DFT results

Compound	Case	Method	Remark	Mean bond length of Sr [Å]	Shortest bond of Sr [Å]	Effective coordination number of Sr	Largest displacement of Sr from its ideal site [Å]	Mean bond length of Hf [Å]	Shortest bond of Hf [Å]
Ruddlesden-Popper Sr4Hf3O10	(001) film at -2% biaxial strain, space group P21/c	r2SCAN+rVV10	not checked against measurements; the Ruddlesden-Popper cell can't hold tilts that may lower it	2.664	2.459	7.6	0.14	2.064	2.044